Calculated properties

With TPSS, we obtain for Pt3Pd2Cu in P-3m1, trigonal (at 3 GPa) a density of states N(E) averaged over approximately E_F ± 0.2 eV of 1.483 states/eV per atom. With DFT-LDA, we obtain for TiWGe in P4/nmm, tetragonal a density of states N(E) averaged over approximately E_F ± 0.2 eV of 0.751 states/eV per atom. With DFT-LDA, we obtain for UCo2Ge2 in I4/mmm (+0.8% biaxial strain in the (001) plane) (remark: doubtful: the cell isn't fully relaxed) a density of states N(E) averaged over approximately E_F ± 0.2 eV of 1.851 states/eV per atom, a degree of spin polarisation around E_F of 60.74 %, a maximum atom-resolved spin moment of 1.219 μB, a strain-induced change in total energy of 1.166 meV/atom and a mean in-plane normal stress in the tension-positive convention of 2.151 GPa. Calculations on carborundum (SiC) in P3m1, trigonal with r2SCAN meta-GGA yield a density of states N(E) averaged over approximately E_F ± 0.2 eV of 0.161 states/eV per atom. Calculations on Y2CuZn4Ga3 in P-4m2, tetragonal (+2% biaxial strain in the (100) plane) with HSE06 hybrid DFT yield a density of states N(E) averaged over approximately E_F ± 0.2 eV of 0.311 states/eV per atom, a strain-induced change in total energy of 7.077 meV/atom and a mean in-plane normal stress in the tension-positive convention of 2.745 GPa. Calculations on HgGe2SnTe4 in Cmmm, orthorhombic with DFT-LDA yield a density of states N(E) averaged over approximately E_F ± 0.2 eV of 0.357 states/eV per atom. With DFT (PBEsol), we obtain for Sn2Zn2SeTe3 in R-3m a density of states N(E) averaged over approximately E_F ± 0.2 eV of 0.251 states/eV per atom. With HISS, we obtain for TiPdNi2Ge2 in P4mm, tetragonal a density of states N(E) averaged over approximately E_F ± 0.2 eV of 0.245 states/eV per atom, a degree of spin polarisation around E_F of 32.37 % and a maximum atom-resolved spin moment of 1.063 μB.